DFT results

Ba4Nb2O9 (No. 176), ion: Li, by: interstitial, directions: 1
functional: HSE06 (on a learned potential's structures, which DFT didn't relax again where its forces were small, with any size correction from that potential's own relaxations, and in HSE06's lattice)
remark: here with no correction for the supercell's size
lowest barrier to long-range interstitial Li migration with the HSE06 hybrid functional: 0.758 eV